Simulation summary

Q: What does PBEsol on HSE06 geometries give for antisite Ga on the As sublattice paired with antisite Ga on the As sublattice in gallium arsenide (charge +1, spin 1/2, about Cs symmetry, nucleus: As with 4 Ga at 2.45 to 2.47 Å, 3.39 Å from the atom with the most spin, mean of 2 alike) (remark: the ground state is unsure; the isotropic part lacks core polarization; in a test radical the isotropic part was over 25% off the all-electron value)?
A: The Fermi contact hyperfine constant of ⁷⁵As is 48.5 MHz and the ⁷⁵As anisotropic hyperfine constant b (A∥ = a + 2b) is 18.8 MHz.